Computed values

1. Mn4CoIr3Si4 in Pm, no. 6: DFT-LDA density of states within about 0.4 eV of the Fermi level 0.759 states/eV per atom, spin polarisation near the Fermi level -16.67 %, largest spin moment on one atom 2.843 μB, energy of mixing from MnCoSi and MnIrSi in the Pnma structure 13.17 meV/atom
2. ordered Hf0.2Zr0.4Ti0.4N in Cm, no. 8, neutral titanium vacancy defect (v_Ti) (site 1 of 2), 30 atoms per supercell: r2SCAN meta-GGA density of states within about 0.4 eV of the Fermi level 0.256 states/eV per atom
3. rocksalt niobium carbide in Fm-3m, no. 225, vanadium dopant on a niobium site, 1 in every 16 substituted: DFT (PBEsol) density of states within about 0.4 eV of the Fermi level 0.382 states/eV per atom
4. Ta2NbSi6 in C222, no. 21, hafnium dopant on a niobium site (Hf_Nb), 1 in every 4 substituted: DFT (PBEsol) density of states within about 0.4 eV of the Fermi level 0.304 states/eV per atom
5. WTiSe4, 2D sheet: DFT-LDA density of states within about 0.4 eV of the Fermi level 0.566 states/eV per atom
6. C15 SrAl2: r2SCAN meta-GGA (remark: doubtful: the average over energy may be far from the value at the Fermi level itself, and can even change the other way) density of states within about 0.4 eV of the Fermi level 0.505 states/eV per atom
7. Ga6N3P2As in P3m1: r2SCAN meta-GGA density of states within about 0.4 eV of the Fermi level 0.056 states/eV per atom
8. ordered MnSe0.5Te0.5 in P-6m2, no. 187: DFT (PBEsol) (remark: doubtful: the average over energy may be far from the value at the Fermi level itself, and can even change the other way) density of states within about 0.4 eV of the Fermi level 0.357 states/eV per atom
9. Hf2Zr3TiN6 in P3m1, no. 156, oxygen dopant on a nitrogen site (O_N) (site 6 of 6), 16.7% O doping: DFT (PBE) density of states within about 0.4 eV of the Fermi level 0.346 states/eV per atom
10. PdPtGe in P1: r2SCAN meta-GGA density of states within about 0.4 eV of the Fermi level 0.215 states/eV per atom
11. Si2CGe in P3m1, no. 156: DFT (PBE) density of states within about 0.4 eV of the Fermi level 0.218 states/eV per atom
12. WNbS2Se2 in P3m1, no. 156, neutral lithium in an interstitial position (Li_i), 24 atoms per supercell: GFN1-xTB (tight binding) density of states within about 0.4 eV of the Fermi level 0.416 states/eV per atom
13. Al4Zr2C5 in R-3m, no. 166: LAK density of states within about 0.4 eV of the Fermi level 0.144 states/eV per atom
14. ordered Sn0.125Ge0.875 in R3m, no. 160, neutral germanium vacancy defect (v_Ge) (site 1 of 7), 32 atoms per supercell: DFT (PBE) density of states within about 0.4 eV of the Fermi level 0.181 states/eV per atom
15. HfTaAlC in P-3m1, no. 164, neutral tantalum antisite on the aluminum site (Ta_Al), 32 atoms per supercell: DFT (PBE) density of states within about 0.4 eV of the Fermi level 0.413 states/eV per atom
16. CuMg in Pm-3m, Au substituting for Mg, 1 in 16: rSCAN density of states within about 0.4 eV of the Fermi level 0.273 states/eV per atom
17. TiTaCN in R3m, no. 160: DFT (PBEsol) density of states within about 0.4 eV of the Fermi level 0.330 states/eV per atom
18. ZrW2 in I41/amd, no. 141, neutral tungsten vacancy defect (v_W), (001)-oriented, in-plane biaxial strain of -2.4%, supercell size 24 atoms: DFT (PBEsol) density of states within about 0.4 eV of the Fermi level 0.740 states/eV per atom
19. ordered Hf0.5Ti0.5Si in Pmn21, no. 31, zirconium dopant on a titanium site (Zr_Ti), 25% Zr doping: DFT (PBE) density of states within about 0.4 eV of the Fermi level 0.333 states/eV per atom
20. ZrCuSiAs in P4/nmm, neutral Cu vacancy, 32-atom cell: optB86b-vdW density of states within about 0.4 eV of the Fermi level 0.201 states/eV per atom
21. ordered In2.5Al0.5NSb2 in Pm, no. 6, neutral antimony vacancy defect (v_Sb) (site 1 of 4), 24 atoms per supercell: DFT (PBE) density of states within about 0.4 eV of the Fermi level 0.277 states/eV per atom
22. Mo6IrAu in Pm-3: DFT (PBEsol) (remark: doubtful: the average over energy may be far from the value at the Fermi level itself, and can even change the other way) density of states within about 0.4 eV of the Fermi level 1.035 states/eV per atom
23. Sn2Pb5Si in Pm, no. 6: DFT (PBE) density of states within about 0.4 eV of the Fermi level 0.290 states/eV per atom, energy of mixing from SnSi3 and SnPb3 in the R3m structure 81.65 meV/atom
24. Ti5Se4 in I4/m, neutral Ti interstitial, 27-atom cell: r2SCAN+rVV10 density of states within about 0.4 eV of the Fermi level 0.687 states/eV per atom